Simulation summary

crystal & space group & system & functional & remark & result & experiment \\
\hline
Pt & Fm-3m & +3% uniaxial strain along [001], other dimensions held & WC & - & ρ$_{0λ}$ within the basal plane 3.558 10⁻¹⁶ Ω m²; ρ$_{0}$ × λ (∥ c) 3.640 10⁻¹⁶ Ω m²; energy difference ΔE with respect to the unstrained lattice 14.40 meV/atom; applied uniaxial stress (σ > 0 for tension) 9.296 GPa & - \\
LuTaSe4 & P2/c & - & hybrid DFT (HSE06) & - & computed bandgap 1.15 eV & - \\
K$_{6}$O$_{2}$Te & P-31m & - & DFT (PBEsol) & - & atomic volume 33.6 Å^3/atom & - \\
BeCd$_{3}$Te$_{3}$S & Cm & - & MS1 & - & direction-averaged hole mass m$_{h}$ (harmonic mean) 0.261 m_e & - \\
4H-zinc sulfide & - & +2% uniaxial strain along [11-20], other dimensions held & hybrid DFT (HSE06) & - & computed bandgap 3.32 eV & unstrained ZnS (4H, P63mc): band gap = 3.85 eV \\
BaSiP$_{2}$O$_{8}$ & C2/m & -3% uniaxial strain along [010], other dimensions held & DFT (r2SCAN) & - & lowest zone-centre optic mode frequency (negative when imaginary) 76.19 cm-1; average ε$_{∞}$ 2.741; isotropically averaged refractive index n(λ → ∞) 1.656 & - \\
Ni2SiO4 & Fd-3m & - & LMBJ & - & net spin moment 0.57 μB/atom & - \\
ordered PbSe$_{0.8}$Te$_{0.2}$ & C2/m & - & hybrid DFT (HSE06) & without LO-TO splitting & highest optical phonon frequency at Γ 134 cm-1 & - \\